Computed values

Within DFT-PBEsol, the (100) surface of Cd2ZnS2Te (space group Imm2) (6.2 Å film) (remark: doubtful: the cells may differ in a second way, such as a distortion that only some of them made, so their differences needn't come from the stated change) is found to have a computed band gap of 1.5 eV.

Within DFT-HSE06, CoCu (space group R-3m) (remark: doubtful: it includes the strain energy of another functional's geometry) is found to have a formation energy of 0.0 eV/atom.

Within DFT-r2SCAN, RuCoCu2 (space group P4/mmm) (remark: doubtful) is found to have a volume of 12 Å³/atom.

Within DFT-r2SCAN, Te substituting for P in RuPSe (space group P21/c) (25% Te) is found to have a computed gap between filled and empty levels of 0.000 eV.

Mg2TeS (space group Cmmm) was studied in SOGGA, where its volume equals 28 Å³/atom.

the (1 0 0) ZrPd2Cu surface (space group Pmmn) (d_slab = 4.6 Å) was studied in DFT-HSE06 (remark: doubtful: it includes the strain energy of another functional's geometry), where its surface energy equals 1.5 J/m2.

Cs at the Fr position (CsFr) in Fr2CoF6 (space group Fm-3m) (25% Cs-doped) was studied in DFT-r2SCAN, where its net spin moment of the cell equals 9.999 μB and its largest spin moment on one atom equals 3.447 μB.

the (0 0 1) TiPt2Zn2 surface (space group C2/m) (d_slab = 8.8 Å) was studied in DFT-HSE06, where its work function equals 4.6 eV.

Within DFT (LDA), the (1 0 1) Ni2TlSe2 surface (space group I4/mmm) (d_slab = 11.0 Å) is found to have a density of states within about 0.2 eV of the Fermi level of 0.886 states/eV per atom.

A neutral Sn vacancy (next to 3 Cu) in Sr3CuSn3 (space group P-1) (28-atom cell) was studied in DFT-r2SCAN, where its mean outward shift of the defect site's first shell of neighbours equals 0.326 Å and its largest shift of a host atom equals 0.365 Å.

A neutral Zn vacancy (next to 4 Pt and 4 Zn) in La2Pt5Zn5 (space group Pmmm) (24-atom cell, from the pure elements) was studied in AM05 (remark: doubtful: it includes the strain energy of another functional's geometry), where its formation energy equals 1.8 eV.

RaAg2SnS4 (space group I222) was studied in PET-MAD-S 1.6 (machine-learned potential), where its volume equals 27 Å³/atom.